First-principles data

[PET-OMat-S (machine-learned potential)] ScCo2BSi (space group I4mm): ΔEf = -0.7 eV atom⁻¹
[DFT-PBEsol] Au3 Ba1 Bi3 (space group P6₃/m): ΔEf = -0.4 eV atom⁻¹
[PET-OMAD-S (machine-learned potential)] TaNbW4 (space group P-1): ΔEf = -0.1 eV atom⁻¹
[hybrid DFT (HSE06)] Ga1 La1 Ni1 (space group P6₃/mmc) (remark: doubtful: it includes the strain energy of another functional's geometry): ΔEf = -0.5 eV atom⁻¹
[DFT (r2SCAN)] Co4 Mn1 Sn6 V1 (space group Immm): ΔEf = 0.0 eV atom⁻¹
[r2SCAN+SOC] HfPdIn (space group P-62m) (remark: doubtful: it includes the strain energy of another functional's geometry): ΔEf = -0.6 eV atom⁻¹
[DFT (LDA)] Mn1 Ru1 Sn1 Ti1 (space group F4̄3m) (remark: doubtful: it includes the strain energy of another functional's geometry): ΔEf = -0.3 eV atom⁻¹
[r2SCAN+D3(BJ)-ATM] Ba2 Ir3 O8 (space group C2/m) (remark: doubtful: it includes the strain energy of another functional's geometry): ΔEf = -1.6 eV atom⁻¹
[DFT (LDA)] Ca1 Cl8 Cu2 Sr1 (space group I422) (remark: doubtful: it includes the strain energy of another functional's geometry): ΔEf = -1.6 eV atom⁻¹
[DFT (r2SCAN)] Mg3CdPdPtCu6 (space group R3m): ΔEf = -0.3 eV atom⁻¹
[r2SCAN+SOC] Hf2 S3 (space group R3̄) (remark: doubtful: it includes the strain energy of another functional's geometry): ΔEf = -1.7 eV atom⁻¹
[DFT (r2SCAN)] SrAuSbTe3 (space group P21/m): ΔEf = -0.7 eV atom⁻¹
[DFT (r2SCAN)] In4 Pd1 Y5 (space group P4/mmm): ΔEf = -0.7 eV atom⁻¹
[DFT-PBEsol] Nb1 O10 Ta3 (space group Pm): ΔEf = -2.8 eV atom⁻¹
[BEEF-vdW] C7 Nb2 Ta2 V3 (space group R3̄m) (remark: doubtful: it includes the strain energy of another functional's geometry): ΔEf = -0.5 eV atom⁻¹
[DFT (LDA)] H1 I1 O1 Sr1 (space group C2/m) (remark: doubtful: it includes the strain energy of another functional's geometry): ΔEf = -2.2 eV atom⁻¹
[SevenNet-0 (machine-learned potential)] Nb6 Ta1 (space group I4/mmm): ΔEf = 0.0 eV atom⁻¹
[MACE-MPA-0+D3(BJ) (machine-learned potential)] InGaSe2 (space group Pmm2): ΔEf = -0.5 eV atom⁻¹
[DFT (r2SCAN)] Fe3 Mn1 Ni2 (space group P4mm) (remark: doubtful: it relaxed to a cell whose proportions differ from the given one's by over 8%): ΔEf = 0.0 eV atom⁻¹
[DFT (r2SCAN)] C2 Ga1 In1 Sc4 Y2 (space group I4/mmm): ΔEf = -0.8 eV atom⁻¹
[DFT (r2SCAN)] MnPdTe2 (space group R3m) (remark: doubtful: it includes the strain energy of another functional's geometry): ΔEf = -0.4 eV atom⁻¹
[r2SCAN+SOC] Ag1 Sb1 Se3 (space group C2/m) (remark: doubtful: it includes the strain energy of another functional's geometry): ΔEf = -0.1 eV atom⁻¹
[DFT-PBEsol] Ir4SiGe (space group Pmn21): ΔEf = -0.3 eV atom⁻¹
[PET-OMAD-S+D3(BJ) (machine-learned potential)] As6 Cs2 Na15 Rb1 (space group P31m): ΔEf = -0.4 eV atom⁻¹